RPBE//rev-vdW-DF2 gives c-C(CH₃)(NCH₃)N(CH₃)Si/Ru(101̄1) (remark: the same calculation in rev-vdW-DF2 missed its lab check; a pose with a barely broken bond is lower; some starts fell apart, so it may be short-lived) a formation energy referenced to gas-phase CH₄, NH₃, SiH₄ and H₂ of 3.43 eV. HSE06 (relaxed in HSE06) predicts that F_O in a-InGaZnO₄ (cooling rate 270 K/ps) (oxygen position formerly bound to zinc at 1.89, 1.95 and 2.10 Å and indium at 2.17 Å, Fermi level at the bottom of the conduction band, relative to half a molecule each of F₂ and O₂) (remark: a learned potential made the glass; not checked against measurements; one site in one model; includes a lasting rearrangement of the glass) has an E_form, charge state -1 of -0.35 eV.